First-principles data

PbCl$_2$F (I4/mmm, no. 139) by DFT (LDA) → conduction-band effective mass 0.28 m₀